First-principles data

AgHSe [No. 39] ((100) biaxial strain, ε = +2%) was studied in rVV10, where its strain energy equals 1.039 meV/atom and its mean in-plane stress (negative in compression) equals 0.379 GPa.